Calculated properties

DFT (r2SCAN) run on Zn3CoBr8, sheet finished: electron affinity = 5.3 eV
HSE06@PBE run on ferroelectric LiNbO3 (R3c), (11-20) surface, 5.1 Å film finished: electron affinity = 2.0 eV [experimental value: LiNbO3 (R3c): electron affinity 1.5 eV]
PBE+D3(BJ) run on tetradymite-type Sb2SeTe2 (R-3m), neutral Se-site vacancy, 35-atom host supercell, chemical potentials taken from the elemental phases finished: formation energy = 2.1 eV
DFT-PBEsol run on SrRuO3 (Cmcm), neutral O vacancy (5-fold site), 30-atom cell finished: largest shift of a host atom = 0.122 Å
DFT-PBE run on ε-Ti2N(100) surface (P4_2/mnm), 9.9 Å thick film finished: mean distance to the nearest neighbour = 2.055 Å, distance between the film's outermost nuclei = 8.878 Å, shortest distance between two atoms = 1.978 Å
DFT-PBEsol run on Fe (Fm-3m), substitutional Ni impurity, 1 out of 27 (remark: doubtful) finished: lattice constant a = 3.405 Å, mean distance from the doped site to its 12 nearest neighbours = 2.431 Å, change in volume per atom = 0.170 %
PBEsol+D3(BJ) run on B1 Ga5 P6 (P3m1), neutral Ga-on-P antisite defect (site 3 of 6), calculated in a cell of 36 atoms finished: theoretical gap between filled and empty levels = 0.000 eV
HSE06@PBE run on ordered Si0.5Sn0.5 (F-43m) finished: theoretical band gap = 1.1 eV
EAM (force field) run on Al2 Ni1 (C2/m) finished: volume = 13 Å³ per atom
DFT-PBE run on rutile NiF2, neutral H interstitial, calculated in a cell of 24 atoms finished: largest shift of a host atom = 0.554 Å
PET-MAD-S 1.6+D3(BJ) (machine-learned potential) run on ordered WS1.75Te0.25 (Cm) finished: volume = 19 Å³ per atom
optB86b-vdW run on S1 Se3 Sn1 Ti1 (Cm), 2D sheet, 1-layer-thick film finished: cleavage energy = 0.3 J/m²